Simulation summary

## Zr6Fe2Ga in Immm
DFT-r2SCAN results
calculated electronic band gap: 0.00 eV

## Ba₄CaMg in P4/mmm
DFT-r2SCAN results
calculated electronic band gap: 0.00 eV

## Y₃AlS₆ in Cmc2₁
DFT-HSE06 results
calculated electronic band gap: 3.22 eV

## Ca₄GeP₄ in P4₂/nmc
DFT-r2SCAN results
calculated electronic band gap: 0.42 eV

## Ac₄PdO₇ in C2/m
DFT-r2SCAN results
calculated electronic band gap: 0.55 eV

## BaSnSeS in P6₃mc
DFT-HSE06 results
calculated electronic band gap: 1.13 eV

## NiPd₂ in Pnma
DFT-r2SCAN results
calculated electronic band gap: 0.00 eV

## Sb₂TeSe₂ in R3̄m
DFT-HSE06 results
calculated electronic band gap: 0.73 eV

## SrAs2S4 in P1
r2SCAN+rVV10 results
calculated electronic band gap: 1.54 eV

## ordered Sr₀.₅Ca₀.₅N in C2/m
DFT-HSE06 results
calculated electronic band gap: 1.23 eV

## K₄PbCl₆ in R3̄c
r2SCAN+rVV10 results
calculated electronic band gap: 4.75 eV

## orthorhombic perovskite potassium calcium fluoride
DFT-HSE06 results
calculated electronic band gap: 8.96 eV
experimental value: band gap = 10.86 eV

## Rb₂IrCl₂F₄ in C2/m
DFT-HSE06 results
calculated electronic band gap: 2.22 eV

## Cd(BF₄)F in C2/c
DFT-HSE06 results
calculated electronic band gap: 6.67 eV

## CuMg₁₄CoO₁₆ in Pmmm
DFT-HSE06 results
calculated electronic band gap: 2.98 eV

## RbLiNp2S4 in Cmcm
DFT-HSE06 results
calculated electronic band gap: 1.14 eV

## Cd₂Zn₂SF₆ in Fd3̄m
DFT-HSE06 results
calculated electronic band gap: 4.96 eV

## Cu₃Ga₃SiSe₈ in P4̄
DFT-HSE06 results
calculated electronic band gap: 1.98 eV

## TlAlTe₂ in I4/mcm
DFT-HSE06 results
calculated electronic band gap: 1.01 eV

## Tl₃Bi₂MnSe₆ in C2/m
DFT-HSE06 results
calculated electronic band gap: 0.00 eV

## rhombohedral K₂Sn₂O₃
DFT-HSE06 results
calculated electronic band gap: 1.73 eV

## CaGa₂As₂O₇ in R32
DFT-HSE06 results
calculated electronic band gap: 5.30 eV

## TlNiNpS3 in P21/m
DFT-HSE06 results
calculated electronic band gap: 0.00 eV

## Tl₃InS₂ in C2/m
DFT-HSE06 results
calculated electronic band gap: 0.00 eV